DFT results

Compound	Case	Method	Remark	Result
near-interface O vacancy in Al2O3/4H-SiC(0001)	interface 1, 4H-SiC (0001) (Si face)/amorphous Al2O3, d = 4.8 Å into the Al2O3, site bonded to 4 Al atoms	HSE06	one site in one model; a lower structure may be missing; this method missed its lab check; includes rebonding	mass-weighted displacement ΔQ between charge states +2 and 0 9.4 amu^½ Å
GaN	Ga-site Mo (MoGa), spin state with total moment 1 μB for defect charge +2 and 2 μB for defect charge +1	HSE06	-	mass-weighted displacement ΔQ between charge states +2 and +1 1.14 amu^½ Å; largest single-atom relaxation between charge states +2 and +1 0.08 Å
beta-Ga2O3	Ga vacancy (VGa), Ga site, CN = 4 (O), d_avg = 1.84 Å, M = 2 μB (q = -1), 1 μB (q = -2), metastable at q = -2	DD-r2SCAN	one charge is never the lowest (negative U)	mass-weighted displacement ΔQ between charge states -1 and -2 2.54 amu^½ Å; largest single-atom relaxation between charge states -1 and -2 0.20 Å
m-HfO2	Hf-site Ag (AgHf), spin state with total moment 0 μB for defect charge +1 and 1 μB for defect charge 0	r2SCAN	one charge is never the lowest (negative U)	mass-weighted displacement ΔQ between charge states +1 and 0 4.15 amu^½ Å; largest single-atom relaxation between charge states +1 and 0 0.63 Å